First-principles data

Task: estimate the r²SCAN+rVV10 with HSE06 band edges result for trigonal CaZn2As2 (10-11) grown on loellingite FeAs2 (001).
Answer: VBM of CaZn2As2 relative to FeAs2 0.251 eV and CBM of CaZn2As2 relative to FeAs2 0.141 eV

Task: estimate the r²SCAN+rVV10 with HSE06 band edges result for P-421m BaTe3(001) on Pm-3m BaSnO3(100).
Answer: VBM of BaTe3 relative to BaSnO3 0.716 eV and CBM of BaTe3 relative to BaSnO3 -0.486 eV